DFT results

H dopant on the N sublattice at the (10-10)-plane 180° domain wall in wurtzite AlN, IDB* zigzag wall, q = +2, 93 Å² of wall per defect, wall kept planar as it moves
functional: LDA on r2SCAN+rVV10 geometries
remark: not checked against measurements
domain-wall motion barrier without the defect, for the same wall area: 2.976 eV

InGaZnO4 in a low-density amorphous state at 5.53 g/cm³, O atom (of a hydroxyl; neighbours In at 2.19 Å (which has 6 O), In at 2.20 Å (6 O), Zn at 2.27 Å (4 O); H at 0.981 Å; 0.98 Å from the defect) at interstitial H (charge +1; as a hydroxyl; nearest metals In at 2.6 Å, In at 2.6 Å, Zn at 2.8 Å, Ga at 3.0 Å and Ga at 3.0 Å)
functional: HSE06 ΔSCF on r2SCAN geometries
remark: a learned potential made the glass; without the cell's charged background, about 0.2 eV higher per unit of positive charge
core-electron binding energy shift ΔCEBE of O 1s from the O mean in the defect-free film: 1.81 eV

Br⁻ production by DEA to gas-phase AlBrI2 with AlI2 as the neutral fragment
functional: CCSD(T)//ωB97X-D3(BJ)
remark: not checked against measurements
0 K thermochemical threshold energy: 0.86 eV

Re (space group P63/mmc), interstitial H, most stable site, H next to 6 Re, H taken from H2 gas
functional: r2SCAN+rVV10 on rescaled r2SCAN geometries
solution energy without ZPE correction: 0.08 eV
solution energy including r2SCAN zero-point energy: 0.11 eV

monoclinic (P21/c) HfO2 with Se on 6.25% of the anion sites, Hf32O60Se4 periodic cell, no epitaxial constraint, relaxed lattice
functional: DFT (LDA)
remark: not checked against measurements
short lattice constant of the pseudocubic cell: 5.188 Å
intermediate pseudo-cubic cell parameter: 5.198 Å
longest pseudocubic lattice constant: 5.228 Å

the aqueous cleavage of the Si-O bond of Si(OH)2F-OSiH3 (a cluster model of SiO2) by F⁻ with NH4⁺, 3 further explicit waters, etchant at 1 mol/L, its parts already together, associative path
functional: PBE0-D3(BJ)/SMD//B3LYP-D4
remark: this method missed its lab check
Gibbs free energy of association of the separated reactants into the reactant complex at 25 °C: -0.1 kJ mol⁻¹
G_rel of the 1st TS (forming Si–F bond, 25 °C, zero at separated reactants): 29.0 kJ mol⁻¹
relative Gibbs energy of the intermediate adduct (25 °C, separated reactants taken as zero): 6.2 kJ mol⁻¹
relative free energy of TS2 at 25 °C (Si-O cleavage, separated reactants taken as zero): 60.4 kJ mol⁻¹
ΔG_PC relative to isolated reactants (T = 25 °C): 13.1 kJ mol⁻¹

gaseous Zn2(C10H24N3O)2(Me)2 in the saturated vapor over solid Zn2(C10H24N3O)2(Me)2 (C10H24N3O has SMILES CN(C)CC([O-])(CN(C)C)CN(C)C), P21/c phase, molecular solid, 2 formula units in each primitive cell
functional: r2SCAN+rVV10//rev-vdW-DF2
remark: the same calculation in rev-vdW-DF2 missed its lab check on differences between like compounds; melting and decomposition are ignored
mole fraction x at the 1 Torr vapor-pressure temperature: 0.76

hydroxylated α-Al2O3(0001), with 15.3 bridging OH per nm², reaction O-H* + SiMe3(NMe2) → O-SiMe3* + HNMe2 (first ligand exchange), 1.37 nm² cell
functional: rev-vdW-DF2//r2SCAN+rVV10
remark: r2SCAN+rVV10 missed its lab check on barriers; a higher saddle may lie on the way; a lower path may exist; includes a rearrangement after desorption; no saddle was found; the by-product is still bonded
overall activation energy, largest rise from any state to a later one, with desorption included: 2.01 eV

Ti at the Σ3(111)[1-10] coherent twin boundary in fcc Ir, substitutional (Ir replaced), solute loading 5.21 atoms per nm²
functional: PBEsol + Landauer transport
remark: the same calculation in r2SCAN missed its lab check on pure metals' clean boundaries; may not be converged
impurity-induced excess boundary resistance (resistance × area): 0.263 fΩ m²
ASR (area-specific resistance): 0.360 fΩ m²
mean electron reflection probability: 40.8 %
G/A (Landauer): 1.134 ×10¹⁵ S/m²

polar orthorhombic (Pca21) HfO2 with Nd on 6.25% of the cation sites and compensating vacancies on 1.56% of the O sites, at zero stress, single quasirandom Hf30Nd2O63 supercell without domain walls, tensor axes: 1 long axis, 3 along P (P = 0 in fluorite)
functional: DFT-HSE06
remark: not checked against measurements
elastic stiffness constant C11: 344 GPa
elastic stiffness constant C22: 390 GPa
elastic stiffness constant C33: 388 GPa
elastic stiffness constant C23: 126 GPa
elastic stiffness constant C13: 101 GPa
elastic stiffness constant C12: 133 GPa

a shorted capacitor of polar (Pca21) ZrO2 (111) between Ru(0001) electrodes, 4 cation planes thick, hcp Ru strained to fit the film, abrupt single-domain model, polarization counted from cubic fluorite
functional: r2SCAN+rVV10
remark: not checked against measurements
bulk value of the average out-of-plane cation–anion polar shift: 0.17 Å

single W adatom on β-Si3N4(10-10) with 4.5 NH2 and 4.5 NH per nm², unreacted with the surface
functional: DFT-PBEsol
remark: the same calculation in r2SCAN+rVV10 missed its lab check; may include a change of the surface itself; rests on an intact structure that is metastable against reacting with the surface
binding energy relative to the free atom (positive = bound): 1.08 eV

aqueous conversion of [Fe(NO3)3(H2O)2] (pentagonal bipyramidal, sextet, ligand bound by 5 O) to [Fe(NO3)3(H2O)2] (dodecahedral, sextet, ligand bound by 6 O), ligand, in any protonation state: nitrate
functional: LC-ωPBE-D3(BJ)/SMD//B3LYP-D4 with no outer waters
remark: not checked against measurements
standard Gibbs free energy change at 25 °C: 5.4 kJ mol⁻¹

clean TiN(100) surface, reaction [C5H7O2]* + Hf(NMe2)4 → NMe2* + [C5H7O2]Hf(NMe2)3* (Hf(NMe2)4 = tetrakis(dimethylamido)hafnium) at a full inhibitor layer of acetylacetone (enol) (bound by Hacac → C5H7O2* + ½ H2; 3.4 per nm²), less one molecule per cell,, 1.78 nm² of surface per supercell
functional: r2SCAN+rVV10
q_B(reacting Ti, TS) from Bader charge analysis: 2.00 e
q_B(reacting O, TS) from Bader charge analysis: -1.27 e
q_B(reacting Hf, TS) from Bader charge analysis: 2.52 e
q_B(reacting N, TS) from Bader charge analysis: -1.19 e

amorphous SiO2 with an OH coverage of 4.1 nm⁻², etch step (*O)3Si(OH) + H2O(g) → (*O)2Si(OH)2 + *OH (H2O breaking the Si-O back bond), reactant-state bonds at one Si centre: r(Si–O) = 1.59/1.61/1.64/1.65 Å, cell area = 1.45 nm²
functional: RPBE//r2SCAN+rVV10
remark: r2SCAN+rVV10 missed its lab check on barriers; a higher saddle may lie on the way; one patch of a glass that a learned potential made; one site of one small amorphous model; the surface is metastable, as it has a lower form
activation energy from the adsorbed state: 1.79 eV
transition state energy with respect to the separated reactants: 1.34 eV
reverse barrier: 2.23 eV

ZrO2:Be (3.12 cat%) in the monoclinic P21/c phase with compensating V_O on 1.56% of sites, 0 GPa, Zr31BeO63 quasirandom supercell, single configuration
functional: HSE06 on r2SCAN+rVV10 geometries
remark: not checked against measurements
calculated E_g (counting any defect levels): 5.16 eV